Computed values

CsTiW₃Si₈N₁₆ (space group P6̄m2) was studied in r2SCAN meta-GGA, where its B0 equals 98 GPa.
Within r²SCAN+rVV10, CsTa₄Si₈N₁₆ (space group P6̄m2) is found to have a B0 of 99 GPa.
Within r2SCAN meta-GGA, Mg2GaF7 (space group P42/mnm) is found to have a B0 of 86 GPa.
Si₂O(BO₃)₂ (space group P321) was studied in r2SCAN meta-GGA, where its B0 equals 12 GPa.
the Zr-Ti-Ru compound ZrTi₂Ru₃ (space group Cmmm) was studied in r2SCAN meta-GGA, where its B0 equals 213 GPa.
dehydroxylated pyrophyllite (Al₂Si₄O₁₁) (space group P1̄) was studied in r²SCAN+D4, where its B0 equals 56 GPa.
Within DFT (PBEsol), palladium zirconium telluride (PdZrTe) (space group P4/nmm) is found to have a B0 of 114 GPa.
Within r2SCAN meta-GGA, copper ruthenium oxide (CuRuO₄) (space group Cmmm) is found to have a B0 of 206 GPa.
LiZnBe₂AlS₅ (space group Cmc2₁) was studied in r²SCAN+rVV10, where its B0 equals 70 GPa.
Within r2SCAN meta-GGA, BiCu₁₆Hg₈Si₇Te₃₁I (space group Cm) is found to have a B0 of 51 GPa.
Ti₃ON₃ (space group I4̄3m) was studied in r2SCAN meta-GGA, where its B0 equals 176 GPa.
NaMn3Ir2As (space group P4/nmm) was studied in r2SCAN meta-GGA, where its B0 equals 84 GPa.